Formula & Space group & System & Functional & Remark & E_f [eV] \\
\hline
hexagonal GaZr4PN2 & No. 187 & neutral native P interstitial, 32 atoms per supercell, pure elements as reference & DFT (LDA) & doubtful: it includes the strain energy of another functional's geometry & -0.71 \\
monoclinic I & No. 5 & neutral monovacancy (site 3 of 4), 24 atoms per supercell, pure elements as reference & HSE06+D3(BJ) & doubtful: it includes the strain energy of another functional's geometry & 1.12 \\